DFT results

* monoclinic zirconium(IV) oxide (P2_1/c), missing oxygen atom (V_O), oxygen site having 4 zirconium neighbours, mean distance 2.21 Å, excess of spin-up over spin-down worth 1 μB at charge +1 and 0 μB at charge 0, charge +1 relaxed to a metastable form: HSE06 (remark: the host also self-traps holes; such energies were too low in their lab check) photon energy of vertical emission on hole capture at charge 0, if radiative 2.79 eV, vertical excitation energy from the VBM to the defect level, initial charge state +1 4.58 eV